{"compound": "Mn3O2S", "space_group": "Cc, #9", "method": "DFT-PBE", "enthalpy of formation [eV/atom]": -1.11}
{"compound": "YAcS3", "space_group": "Pnma, #62", "method": "DFT-r2SCAN", "enthalpy of formation [eV/atom]": -2.48}